Computed values

1. orthorhombic Nb6Cu3Ag in Amm2, No. 38, -1.5% biaxial strain in the (010) plane: DFT-r2SCAN min. optical phonon freq. at Γ (imag. as negative) 52.03 cm^-1
2. tetragonal CoPdP in P4/nmm, No. 129: DFT-HSE06 theoretical bandgap 0.00 eV
3. cubic HfIrSb in F-43m, No. 216, on the lattice of TiIrSb: DFT-PBEsol theoretical bandgap 1.67 eV
4. BaZn2Al in R-3m: DFT (LDA) ΔH_f -0.17 eV/atom
5. Ga2AlSbAs2 in Cm: DFT-r2SCAN polycrystalline longitudinal sound velocity 4.986 km/s, v_t (polycrystal) 2.916 km/s, Debye temperature derived from elastic moduli 330.2 K
6. AgCN in P6mm: DFT-r2SCAN hole conductivity effective mass (directional harmonic mean) 1.264 m0
7. cubic NaCu3TiS4 in P-43m, No. 215: DFT-HSE06 theoretical E_g^dir 3.195 eV
8. cubic MgSc2Zn in Fm-3m, No. 225: HSE03 cell volume per atom 20.9 Å^3/atom